Relaxed structures from a DFT study of these cases:
- solid Ta(C5H7N2)5 (C5H7N2 has SMILES Cc1cc(C)[n-]n1); molecular crystal
- gaseous Ta(C5H7N2)5 (C5H7N2 has SMILES Cc1cc(C)[n-]n1)

They can include metastable forms, forms that only their symmetry keeps from distorting, and reference structures, such as a clean host or a free molecule. Many lattices were held, and may come from another functional.

The crystal (Ta(C5H7N2)5), relaxed in rev-vdW-DF2 with the lattice free:
{"group": "P2_1/c", "cell": {"a": 12.277, "b": 13.543, "c": 20.507, "beta": 123.83}, "sites": [["C", "4e", 0.0502, 0.1292, 0.3082], ["C", "4e", 0.0593, 0.1722, 0.1505], ["C", "4e", 0.0633, 0.1134, 0.5279], ["C", "4e", 0.0731, 0.6495, 0.028], ["C", "4e", 0.0785, 0.0274, 0.3166], ["C", "4e", 0.0822, 0.6383, 0.2184], ["C", "4e", 0.0828, 0.6492, 0.389], ["C", "4e", 0.0904, 0.1149, 0.957], ["C", "4e", 0.1595, 0.117, 0.1533], ["C", "4e", 0.1631, 0.7292, 0.2375], ["C", "4e", 0.1659, 0.1392, 0.9217], ["C", "4e", 0.1669, 0.1, 0.5178], ["C", "4e", 0.2026, 0.5247, 0.8411], ["C", "4e", 0.2745, 0.1737, 0.1954], ["C", "4e", 0.2762, 0.0696, 0.5908], ["C", "4e", 0.2795, 0.6249, 0.6324], ["C", "4e", 0.2817, 0.1954, 0.9544], ["C", "4e", 0.3117, 0.1951, 0.8983], ["C", "4e", 0.3934, 0.5581, 0.4045], ["C", "4e", 0.3986, 0.5818, 0.6407], ["C", "4e", 0.4082, 0.5219, 0.5879], ["C", "4e", 0.409, 0.158, 0.2135], ["C", "4e", 0.4123, 0.0465, 0.6143], ["C", "4e", 0.4204, 0.2489, 0.4024], ["C", "4e", 0.4584, 0.0052, 0.8763], ["H", "4e", 0.0156, 0.6152, 0.5884], ["H", "4e", 0.0725, 0.7279, 0.0419], ["H", "4e", 0.0967, 0.5772, 0.3693], ["H", "4e", 0.0989, 0.7067, 0.7079], ["H", "4e", 0.1116, 0.1683, 0.0031], ["H", "4e", 0.1153, 0.0409, 0.9843], ["H", "4e", 0.1175, 0.1894, 0.3203], ["H", "4e", 0.1224, 0.608, 0.0835], ["H", "4e", 0.131, 0.6418, 0.0022], ["H", "4e", 0.1311, 0.7067, 0.3759], ["H", "4e", 0.1326, 0.6457, 0.4533], ["H", "4e", 0.1483, 0.0456, 0.1261], ["H", "4e", 0.1632, 0.1133, 0.4643], ["H", "4e", 0.1897, 0.5993, 0.578], ["H", "4e", 0.2076, 0.5972, 0.8669], ["H", "4e", 0.2091, 0.5367, 0.7901], ["H", "4e", 0.221, 0.7444, 0.3012], ["H", "4e", 0.2326, 0.7216, 0.22], ["H", "4e", 0.2729, 0.6046, 0.6822], ["H", "4e", 0.281, 0.7062, 0.6304], ["H", "4e", 0.2883, 0.0194, 0.3845], ["H", "4e", 0.3107, 0.5207, 0.4009], ["H", "4e", 0.33, 0.0075, 0.0315], ["H", "4e", 0.3363, 0.2322, 0.0112], ["H", "4e", 0.3547, 0.6262, 0.3692], ["H", "4e", 0.3829, 0.1824, 0.3649], ["H", "4e", 0.4062, 0.1531, 0.1589], ["H", "4e", 0.4271, 0.5339, 0.1137], ["H", "4e", 0.432, 0.0811, 0.5733], ["H", "4e", 0.4522, 0.0881, 0.245], ["H", "4e", 0.465, 0.5801, 0.4657], ["H", "4e", 0.4719, 0.2203, 0.2487], ["H", "4e", 0.4736, 0.2078, 0.8835], ["H", "4e", 0.4831, 0.0735, 0.6744], ["H", "4e", 0.4906, 0.2247, 0.4634], ["N", "4e", 0.0316, 0.0205, 0.7038], ["N", "4e", 0.1087, 0.0889, 0.6022], ["N", "4e", 0.1134, 0.2445, 0.6914], ["N", "4e", 0.127, 0.106, 0.8504], ["N", "4e", 0.1307, 0.5466, 0.2257], ["N", "4e", 0.2176, 0.1396, 0.8354], ["N", "4e", 0.2378, 0.0626, 0.6409], ["N", "4e", 0.2443, 0.2436, 0.7188], ["N", "4e", 0.3936, 0.0543, 0.8057], ["N", "4e", 0.4826, 0.1009, 0.7951], ["Ta", "4e", 0.1946, 0.0982, 0.7257]]}

A free molecule (25 C, 35 H, 10 N and 1 Ta atoms), relaxed in rev-vdW-DF2:
71
pbc="F F F"
H 3.695 -2.308 -2.631
H 2.022 3.556 -3.001
H -4.1 -2.031 -2.775
H -3.05 2.497 3.772
H 2.242 -1.389 4.468
H 1.734 -4.713 -3.358
H 1.608 -3.493 -4.64
H 0.152 -3.971 -3.724
H 2.277 4.634 0.907
H 1.903 5.572 -0.564
H 3.441 4.698 -0.444
H 4.268 -0.23 -1.079
H 3.48 -0.631 0.464
H 2.931 0.778 -0.462
H -0.313 0.412 -3.162
H 1.415 0.191 -3.437
H 0.575 1.564 -4.202
H -2.7 -3.743 0.416
H -1.695 -4.167 -0.991
H -3.479 -4.211 -1.119
H -4.271 1.055 -3.074
H -2.924 0.634 -4.153
H -2.656 1.765 -2.802
H -3.665 -0.139 4.471
H -2.16 -1.061 4.234
H -3.524 -1.291 3.118
H -1.699 4.584 2.415
H -0.537 4.031 1.158
H -2.253 4.267 0.754
H 0.078 -3.453 4.159
H 1.154 -4.13 2.92
H -0.486 -3.609 2.471
H 3.734 1.129 2.724
H 2.662 1.539 4.081
H 2.264 2.083 2.413
N 0.457 -2.158 -1.963
N 1.116 2.539 0.017
C 2.696 -2.089 -2.262
C 1.637 3.037 -2.127
C -3.323 -1.598 -2.149
C -2.539 1.952 2.982
C 1.766 -1.164 3.517
C 1.474 -2.694 -2.64
C 1.725 3.431 -0.772
C 2.361 -1.141 -1.308
C 0.949 1.831 -2.121
C -2.61 -2.253 -1.13
C -2.826 -0.283 -2.21
C -2.454 0.553 2.845
C -1.818 2.507 1.909
C 0.883 -1.999 2.797
C 1.894 0.02 2.774
N 0.993 -1.186 -1.134
N 0.635 1.545 -0.812
N -1.756 -1.363 -0.61
N -1.874 -0.165 -1.271
N -1.739 0.302 1.736
N -1.35 1.481 1.175
N 0.53 -1.35 1.681
N 1.142 -0.124 1.666
C 1.23 -3.775 -3.643
C 2.37 4.647 -0.188
C 3.3 -0.252 -0.557
C 0.632 0.954 -3.288
C -2.63 -3.671 -0.68
C -3.189 0.854 -3.107
C -2.98 -0.542 3.712
C -1.562 3.929 1.544
C 0.379 -3.37 3.105
C 2.679 1.264 3.017
Ta -0.318 -0.085 0.167

A free molecule (25 C, 35 H, 10 N and 1 Ta atoms), relaxed in rev-vdW-DF2:
71
pbc="F F F"
H 3.893 -2.456 -2.159
H -0.135 1.207 -4.92
H -3.179 -4.253 0.557
H -3.363 3.416 2.643
H 3.341 2.353 3.223
H 3.053 -5.161 -0.725
H 2.203 -5.101 -2.281
H 1.269 -5.229 -0.765
H 0.167 4.543 -2.621
H -0.747 4.194 -4.113
H 1.018 4.024 -4.1
H 3.758 0.196 -2.291
H 3.46 0.678 -0.606
H 2.231 1.004 -1.843
H -0.897 -1.775 -2.488
H 0.693 -1.681 -3.243
H -0.761 -1.372 -4.225
H -3.448 -2.923 -2.366
H -3.503 -1.168 -2.063
H -4.683 -2.254 -1.279
H -1.486 -4.593 2.78
H -0.717 -3.085 3.347
H 0.111 -4.102 2.142
H -2.817 1.601 4.791
H -1.044 1.669 4.672
H -1.894 0.141 4.344
H -3.764 2.953 -0.891
H -3.233 4.406 -0.011
H -2.091 3.523 -1.084
H 3.281 3.461 0.018
H 2.373 4.377 1.242
H 1.516 3.622 -0.148
H 1.844 0.025 4.904
H 3.344 -0.586 4.177
H 1.787 -1.356 3.776
N 1.034 -2.707 -0.511
N -0.081 2.155 -1.748
C 2.962 -2.303 -1.618
C -0.133 1.287 -3.835
C -2.581 -3.347 0.503
C -2.749 2.663 2.156
C 2.648 1.811 2.583
C 2.068 -3.283 -1.126
C -0.031 2.458 -3.049
C 2.405 -1.084 -1.265
C -0.233 0.238 -2.931
C -2.703 -2.312 -0.444
C -1.523 -2.991 1.357
C -2.066 1.6 2.78
C -2.468 2.57 0.781
C 2.12 2.249 1.36
C 2.096 0.534 2.829
N 1.228 -1.338 -0.593
N -0.203 0.781 -1.668
N -1.772 -1.388 -0.156
N -1.066 -1.802 0.947
N -1.435 0.911 1.818
N -1.671 1.498 0.613
N 1.315 1.27 0.902
N 1.304 0.23 1.795
C 2.154 -4.772 -1.23
C 0.109 3.878 -3.494
C 2.983 0.273 -1.514
C -0.31 -1.223 -3.232
C -3.635 -2.155 -1.599
C -0.875 -3.734 2.472
C -1.952 1.233 4.223
C -2.914 3.415 -0.363
C 2.332 3.501 0.579
C 2.278 -0.395 3.983
Ta -0.217 -0.021 0.303
